DFT results

With MACE-MPA-0 (machine-learned potential), we obtain for MoO8V2 [C2, monoclinic] (remark: doubtful: a label or description may not fit the structure that was computed) an energy per atom referenced to the Cmm2 atomic arrangement of 14.93 meV atom⁻¹.
Calculations on Ga3InP2Sb2 [Cc, monoclinic] with TM (remark: doubtful: it includes the strain energy of another functional's geometry) yield an energy per atom referenced to the Cmm2 atomic arrangement of 6.841 meV atom⁻¹.